At the HSE06 level, GaIO6Pb [P312] shows a calculated energy gap of 3.4 eV. According to HSE06, Sr2Au3Ag4 [Fmmm] (-0.75% uniaxial strain along [001]) has a calculated energy gap of 0.0 eV. According to TPSS, TaCoSi [Pnma] has a calculated energy gap of 0.0 eV. According to MS-B86bl, GeTa8 [I4/mmm] has a calculated energy gap of 0.0 eV.